gas-phase dissociative attachment (e + Co(CO)2 → CO + Co(CO)⁻) | ωB97M-V//ωB97X-D3(BJ) (remark: not checked against measurements; the double hybrid and the other functionals disagree; spin-contaminated) | thermodynamic threshold energy at 0 K 0.98 eV
gas-phase dissociative ionization e⁻ + V(NMe2)4 → V(NMe2)3⁺ + NMe2 + 2 e⁻ | B2GP-PLYP-D3(BJ)//ωB97X-D3(BJ) (remark: not checked against measurements; spin-contaminated) | thermodynamic threshold energy at 0 K 9.13 eV
H-loss channel forming SnH(AsH3)⁻ in DEA to gaseous SnH2(AsH3) | PBE0-D3(BJ)//ωB97X-D3(BJ) (remark: not checked against measurements) | thermodynamic threshold energy at 0 K 1.70 eV
gas-phase dissociative ionization e⁻ + W(NtBu)(NMe2)2 → W(NMe2)2 + NtBu⁺ (rearranged) + 2 e⁻ | r2SCAN-D4//ωB97X-D3(BJ) (remark: not checked against measurements; a ground state's spin is unsure) | thermodynamic threshold energy at 0 K 11.78 eV
gas-phase ion-pair formation e⁻ + Ni(MeCp)H → Ni(MeCp)⁺ + H⁻ + e⁻ | PBE0-D3(BJ)//ωB97X-D3(BJ) (remark: not checked against measurements; a ground state's spin is unsure) | thermodynamic threshold energy at 0 K 8.83 eV
InF(OH)⁺ + OH⁻ channel in the electron-impact ion-pair dissociation of gas-phase InF(OH)2 | PBE0-D3(BJ)//ωB97X-D3(BJ) (remark: not checked against measurements) | thermodynamic threshold energy at 0 K 10.08 eV
dissociative electron ionisation of an isolated CrS2 molecule into CrS⁺, atomic sulfur and 2 outgoing electrons | B2GP-PLYP-D3(BJ)//ωB97X-D3(BJ) (remark: not checked against measurements; an electronic state is unsure) | thermodynamic threshold energy at 0 K 10.31 eV
gas-phase electron-impact dissociative ionization e + CF3CF=CH2 → F⁺ + CF3CCH2 + 2e, parent molecule: 2,3,3,3-tetrafluoropropene | r2SCAN-D4//ωB97X-D3(BJ) | thermodynamic threshold energy at 0 K 22.66 eV
gas-phase ion-pair formation e⁻ + TaMeCl2 → TaCl2⁺ + CH3⁻ + e⁻ | B2GP-PLYP-D3(BJ)//ωB97X-D3(BJ) (remark: not checked against measurements; a ground state's spin is unsure) | thermodynamic threshold energy at 0 K 10.77 eV
dissociative electron ionisation of an isolated CoF(CO)2 molecule into Co(CO)2⁺, atomic fluorine and 2 outgoing electrons | PBE0-D3(BJ)//ωB97X-D3(BJ) (remark: not checked against measurements) | thermodynamic threshold energy at 0 K 11.45 eV
the gas-phase dissociative ionization e⁻ + HNO3 → NO2 + OH⁺ + 2 e⁻, parent molecule: nitric acid | r2SCAN-D4//ωB97X-D3(BJ) | thermodynamic threshold energy at 0 K 15.02 eV
gas-phase dissociative electron attachment e⁻ + CH2tBu → tBu + CH2⁻, parent molecule: neopentyl radical | B2GP-PLYP-D3(BJ)//ωB97X-D3(BJ) (remark: not checked against measurements) | thermodynamic threshold energy at 0 K 3.41 eV